DFT results

* Ti₄Nb₃Pd (Pmmm), neutral palladium monovacancy, simulation box of 32 atoms: HSE06 average DOS within approximately ±0.4 eV of the Fermi level 1.158 states/eV per atom
* Cu3AsS4 (P-43m), neutral Cl interstitial, 32-atom cell: HSE06 average DOS within approximately ±0.4 eV of the Fermi level 0.190 states/eV per atom
* Ta2W2Ru (I4/mmm), Mn substituting for Ru, 1 in 5: GGA-PBEsol average DOS within approximately ±0.4 eV of the Fermi level 0.644 states/eV per atom
* Au₅In (P2/m), neutral gold monovacancy (site 2 of 3), simulation box of 36 atoms: r²SCAN average DOS within approximately ±0.4 eV of the Fermi level 0.295 states/eV per atom
* PuAl₃ (Pm-3m), neutral plutonium monovacancy, simulation box of 32 atoms: r²SCAN (remark: not the ground state) average DOS within approximately ±0.4 eV of the Fermi level 1.009 states/eV per atom, spin polarization ratio near the Fermi energy 58.60 %, net spin magnetization integrated over the cell 37.4 Bohr magnetons, max. atomic spin moment m_s 5.072 Bohr magnetons
* HfMn4In (F-43m), neutral In vacancy, 24-atom cell: HSE06 average DOS within approximately ±0.4 eV of the Fermi level 0.385 states/eV per atom, spin polarization ratio near the Fermi energy -11.98 %, max. atomic spin moment m_s 3.648 Bohr magnetons
* Ca₂ScAg₃ (P4/mmm), neutral silver monovacancy (13-fold site), simulation box of 24 atoms: HSE06 average DOS within approximately ±0.4 eV of the Fermi level 0.628 states/eV per atom
* CrN (I4/mmm), nickel incorporated on the chromium sublattice, 1 out of 16: GGA-PBEsol average DOS within approximately ±0.4 eV of the Fermi level 0.763 states/eV per atom, spin polarization ratio near the Fermi energy 8.18 %, net spin magnetization integrated over the cell 1.107 Bohr magnetons, max. atomic spin moment m_s 1.992 Bohr magnetons
* CuZnCr₄S₈ (I-4m2): OFR2 average DOS within approximately ±0.4 eV of the Fermi level 0.313 states/eV per atom, spin polarization ratio near the Fermi energy 85.33 %, max. atomic spin moment m_s 2.817 Bohr magnetons
* PdNb₂S₆ (C2/m), neutral niobium monovacancy, simulation box of 27 atoms: HSE06 average DOS within approximately ±0.4 eV of the Fermi level 0.159 states/eV per atom
* NpSi₃ (P4/mmm): MS1 average DOS within approximately ±0.4 eV of the Fermi level 1.097 states/eV per atom, max. atomic spin moment m_s 2.375 Bohr magnetons
* YTaCo₄B₄ (P4/mmm), neutral boron monovacancy (5-fold site), simulation box of 40 atoms: GGA-PBEsol average DOS within approximately ±0.4 eV of the Fermi level 0.620 states/eV per atom
* Ni₆In₂C (P4/mmm): GGA-PBEsol average DOS within approximately ±0.4 eV of the Fermi level 0.641 states/eV per atom
* Hf₃ZrC₃N (Cm), neutral carbon monovacancy (site 3 of 6), simulation box of 48 atoms: GGA-PBEsol (remark: doubtful: it relaxed to a cell whose proportions differ from the given one's by over 8%) average DOS within approximately ±0.4 eV of the Fermi level 0.190 states/eV per atom
* UCoAs2 (P4/nmm): r²SCAN average DOS within approximately ±0.4 eV of the Fermi level 0.921 states/eV per atom, spin polarization ratio near the Fermi energy 42.71 %, max. atomic spin moment m_s 1.681 Bohr magnetons
* Ba₄RhO₆ (I4/mmm), lanthanum incorporated on the barium sublattice (6-fold site), 1 out of 12: N12 average DOS within approximately ±0.4 eV of the Fermi level 0.329 states/eV per atom